Computed values

At the rev-vdW-DF2 level, the reaction 5 MoO2Cl2(g) + 18 SiH3N(CH3)2(g) → Mo5Si3(s) + 18 HN(CH3)2(g) + 5 SiCl2(g) + 10 SiO(g) + 18 H2(g) (remark: this method missed its lab check, putting depositions too far uphill) shows a ΔE_elec of reaction of 15.83 eV, a reaction free energy ΔG(T = 200 °C, pi = 1 bar for each gas) of -1.27 eV, a reaction free energy ΔG(T = 300 °C, pi = 1 bar for each gas) of -4.80 eV and a reaction free energy ΔG(T = 400 °C, pi = 1 bar for each gas) of -8.30 eV. According to r2SCAN+rVV10//rev-vdW-DF2, the reaction Ir(CH2CHCH2)(CO)3(g) + 7 H2O2(g) → Ir(s) + 3 CO2(g) + 3 CO(g) + 3/2 H2(g) + 8 H2O(g) (remark: this method missed its lab check, putting depositions too far uphill) has a ΔE_elec of reaction of -20.12 eV, a reaction free energy ΔG(T = 200 °C, pi = 1 bar for each gas) of -25.35 eV, a reaction free energy ΔG(T = 300 °C, pi = 1 bar for each gas) of -26.33 eV and a reaction free energy ΔG(T = 400 °C, pi = 1 bar for each gas) of -27.28 eV.